Calculated properties

- thermal ALD of Cu on Cu(111) from Cu(P(CH3)3)(acac), then N2H4, doses: 10 Pa for 2 s then 100 Pa for 10 s, with 5 s purges, acac: acetylacetonate: a mean-field microkinetic model on optB88-vdW//rev-vdW-DF2 (worse than guessing on published processes) (remark: this model missed its lab check; the model has no sink for the precursor's carbon, so any that stays limits growth; self-limited growth, with solid C favoured; growth that counts as self-limited may still rise with the dose) net growth per cycle (GPC) of Cu at 300 °C 12 atoms/nm²